GW (G0W0 from r²SCAN) predicts that rhombohedral LaFeO3 (space group R-3c) has a calculated band-gap energy of 3.0 eV.
r2SCAN gives Pd2Pt3Zn2 (space group C2/m) a main component Vzz of the EFG tensor at Pd of -2.29 ×10²¹ V/m², an EFG asymmetry parameter η at the Pd site of 0.20, an absolute value of the nuclear quadrupole coupling constant of palladium of 36.5 MHz, a highest nuclear quadrupole resonance frequency of palladium of 10.9 MHz, a main component Vzz of the EFG tensor at Zn of 2.46 ×10²¹ V/m² and an EFG asymmetry parameter η at the Zn site of 0.45.
r2SCAN gives CaPdBi (space group Pnma) a volume per atom of 24 Å3/atom.
r2SCAN predicts that SrPdPtSi2 (space group I-4m2) has an unscreened intraband plasma energy of 5.35 eV, a lowest principal unscreened plasma frequency of 5.22 eV, an energy of the lowest plasmon mode of 14.60 eV, a −ε′/ε″ (633 nm) of 0.74, a solar-weighted absorptance of an optically thick sample of 36 % and a visible transmittance T_vis at a film thickness of 10 nm of 50 %.
r²SCAN+rVV10 predicts that Na4PbGe2Se6 (space group C2) has an electron DOS effective mass of 0.49 m0, a Nc at 300 K of 8.7e+18 cm^-3, an energy difference between the first and second conduction bands of 0.91 eV, a mh* of 1.2 m0, a valence-band density-of-states effective mass of 2.9 m0 and an effective valence band density of states (300 K) of 1.2e+20 cm^-3.
r²SCAN shifted to the HSE06 gap predicts that Rb2YPuO4 (space group P2/m) has a calculated E_onset − Eg of 0.16 eV, a photon energy hν at the 10 per micron onset of direct absorption of 3.66 eV, a direct-transition absorption coefficient α(589 nm) of 0.00 per μm and a maximum theoretical PV efficiency for a 0.5-micrometer-thick absorber (direct absorption only) of 13.9 %.
r²SCAN+U gives K2CoCr4O14·2H2O (space group P-1) a μ0M of 0.097 T.
r²SCAN+rVV10 gives LiICl4 (space group P21/c) an effective mass of holes at 18° to the a-axis of 3.2 m0, a b-axis hole effective mass of 5.5 m0 and a m* of holes at 18° from the normal to (001) of 7.7 m0.
r2SCAN gives CuAuSn (space group I4/mmm) an Im ε_inter at ħω = 0.5 eV of 54, an Im ε_inter at ħω = 0.75 eV of 59, an Im ε_inter at ħω = 1 eV of 59, an Im ε_inter at ħω = 1.25 eV of 48, an Im ε_inter at ħω = 1.5 eV of 33 and an Im ε_inter at ħω = 2 eV of 17.
r2SCAN predicts that Zr3C2N (space group I4/mmm) has a Drude plasma energy ħΩ_p of 5.32 eV, an RMS Fermi velocity of 8.28 ×10⁵ m/s, an electrical resistivity times electron MFP of 14.6 ×10⁻¹⁶ Ω m², a minimum plasma energy ħω_p of 5.28 eV, a largest intraband plasma frequency of 5.34 eV and a ρ0λ along the best axis of 14.4 ×10⁻¹⁶ Ω m².
r2SCAN gives ordered Hf0.5Ti0.5SiO4 (space group I-4m2) a 5d orbital population per Hf atom (occupied states) of 1.6, a barycentre of the filled part of the Hf 5d band referenced to the valence band edge Ev of -3.60 eV, a 3d orbital population per Ti atom (occupied states) of 1.9, a barycentre of the filled part of the Ti 3d band referenced to the valence band edge Ev of -3.27 eV, a 3p orbital population per Si atom (occupied states) of 0.8 and a barycentre of the filled part of the Si 3p band referenced to the valence band edge Ev of -4.26 eV.
r²SCAN+rVV10 predicts that K3La2TbSe6 (space group C2/m) has a volume per atom of 31 Å3/atom.
r2SCAN gives V3Pd6Pt2 (space group P-1) a worst-axis resistivity scaling figure of merit ρ0 × λ of 23.8 ×10⁻¹⁶ Ω m².
HSE06 predicts that CeYbSe3 (space group Cmcm) has a max abs(m) in Ce atomic spheres of 0.98 Bohr magnetons and a max abs(m) in Yb atomic spheres of 0.96 Bohr magnetons.
r2SCAN predicts that LiRuF4 (space group P21/c) has a shortest Ru–F bond length of 1.96 angstrom and a shortest Li–F bond length of 2.01 angstrom.
r²SCAN+rVV10 predicts that BaSrMgAsP (space group Cmc21) has a volume per atom of 29 Å3/atom.
r²SCAN+rVV10 gives Ba8Bi5Sb (space group I-4) a N(EF) of 1.05 per eV per atom.
r2SCAN gives LaCuZn3 (space group Cmcm) an absolute value of the nuclear quadrupole coupling constant of copper of 22.9 MHz and a highest nuclear quadrupole resonance frequency of copper of 11.5 MHz.
r2SCAN predicts that PdCuAuZn (space group F-43m) has a heat of formation of -0.3 eV atom⁻¹.
r²SCAN+rVV10 gives NdH2Br (space group R-3m) a VB1–VB2 splitting of 1.49 eV.
r²SCAN+rVV10 predicts that Sr2SiSe4 (space group P21/m) has an energy above the convex hull of 0.0 meV/atom, a cohesive energy Ec of 4.40 eV atom⁻¹ and a volumetric mass density of 4.48 g/cc.
r2SCAN gives Ti4ZnC2As (space group P-6m2) a main component Vzz of the EFG tensor at As of -13.8 ×10²¹ V/m², an EFG asymmetry parameter η at the As site of 0.00, an absolute value of the nuclear quadrupole coupling constant of arsenic of 104 MHz and a highest nuclear quadrupole resonance frequency of arsenic of 52.0 MHz.
r2SCAN predicts that ScPd6Cu (space group P4/mmm) has an average Bader volume of Sc of 9.7 Å³, an average Bader volume of Pd of 16.4 Å³ and an average Bader volume of Cu of 11.5 Å³.
r²SCAN+rVV10 predicts that Cs3PbNp3S8 (space group R-3m) has a calculated Eg (insulating spin channel) of 2.21 eV.